When Fe_Si in β-carborundum (charge +1, 1 unpaired electron, no free-carrier scattering, 1e20 defects/cm³) is calculated with r2SCAN + T-matrix and Boltzmann transport (remark: this method missed its lab check on dopants that give free carriers; the defect's scattering is probably a little low; leaves out scattering by the defect's spin or reorientation; may not be converged in the phonon mesh), the κL reduction at 300 K is 46 % and the increase in thermal resistivity at 300 K is 1.7 m K/kW.